According to r2SCAN+rVV10, a Si atom (in Cl3Si; bonded to 3 Cl, and to O of the surface) of reacted SiCl4 (split into Cl3Si (on Hf and O) and Cl (on Hf)) on monoclinic HfO2(001) after fluorination, with 7.6 F atoms/nm² in bridge sites (coverage 0.95 per nm²) (remark: one of several forms of this termination; the surface is metastable, as it has a lower form; other products may be lower) has a length of the shortest silicon–chlorine bond of 2.01 Å, a length of the longest silicon–chlorine bond of 2.09 Å, a r(Si_ads–O_surf) of 1.64 Å and a perpendicular height above the outermost heavy atom of the adsorbate-free substrate of 1.5 Å.